bare Cu(100), ordered monolayer of the carboxylic acid C9H18O2 (R-COOH → RCOO* + ½ H2, R = octyl) by BEEF-vdW on rev-vdW-DF2 geometries (remark: not checked against measurements; a small difference, which magnifies errors) -> reaction energy ΔEr per molecule inserted into the monolayer (from 3.94 to 4.51 molecules/nm², negative if downhill) -1.9 eV, reaction energy ΔEr per molecule inserted into the monolayer (from 4.51 to 5.26 molecules/nm², negative if downhill) -0.5 eV
adsorbate-free monoclinic HfO2(-111) surface, ordered monolayer of the sulfonic acid C18H38O3S (R-SO3H → RSO3* + H*, R = octadecyl, H* on a surface anion) by optB88-vdW on rev-vdW-DF2 geometries (remark: not checked against measurements; a small difference, which magnifies errors) -> reaction energy ΔEr per molecule inserted into the monolayer (from 2.29 to 4.58 molecules/nm², negative if downhill) -3.6 eV
amorphous SiO2 surface with an OH density of 4.1 nm⁻², inhibitor layer of (tert-butyl)(dimethylamino)dimethylsilane (bound by SiMe2(tBu)(NMe2) + H* → SiC6H15* + C2H7N), 1.45 nm² cell by r²SCAN+rVV10 (remark: this method missed its lab check on layers' densities and losses; one patch of a glass that a learned potential made; the slab has a lower form) -> stepwise reaction energy per added molecule for a coverage increase from 0 to 0.7 molecules/nm² -1.19 eV, stepwise reaction energy per added molecule for a coverage increase from 0.7 to 1.4 molecules/nm² -1.04 eV, stepwise reaction energy per added molecule for a coverage increase from 1.4 to 2.1 molecules/nm² -0.75 eV, stepwise reaction energy per added molecule for a coverage increase from 2.1 to 2.8 molecules/nm² -0.14 eV
adsorbate-free W(110) surface, ordered monolayer of the alcohol C4H10O (R-OH → RO* + ½ H2, R = butyl) by rev-vdW-DF2 (remark: not checked against measurements; a small difference, which magnifies errors) -> reaction energy ΔEr per molecule inserted into the monolayer (from 3.54 to 4.04 molecules/nm², negative if downhill) -1.5 eV, reaction energy ΔEr per molecule inserted into the monolayer (from 4.04 to 4.72 molecules/nm², negative if downhill) -0.9 eV
hydroxylated (0001) surface of α-Al2O3 with a bridging OH coverage of 15.3 per nm², ordered monolayer of the silanetriol C8H20O3Si (O-H* + R-Si(OH)3 → O-Si(OH)2R* + H2O, R = octyl) by r²SCAN+rVV10 on rev-vdW-DF2 geometries (remark: not checked against measurements; the silanes aren't cross-linked; a small difference, which magnifies errors) -> reaction energy ΔEr per molecule inserted into the monolayer (from 3.41 to 5.11 molecules/nm², negative if downhill) 0.2 eV